H$_2$ adsorbed on Mo(110) with an F precoverage of 7.1 nm⁻², 1.12 nm² surface supercell by r2SCAN+rVV10//rev-vdW-DF2 (remark: the same calculation in rev-vdW-DF2 missed its lab check on clean surfaces; the layer rearranges into a higher form than its reference, and a lower one may exist; it may split as it lands) -> ΔE$_{ads}$ relative to the clean surface (positive = weaker adsorption) 0.26 eV
NH2 adsorbed on Ru(0001) precovered with 1.3 (EtCp) per nm², 1.59 nm² cell by optB88-vdW//rev-vdW-DF2 (remark: the same calculation in rev-vdW-DF2 missed its lab check on clean surfaces; the clean surface's cell may differ in width) -> ΔE$_{ads}$ relative to the clean surface (positive = weaker adsorption) 0.10 eV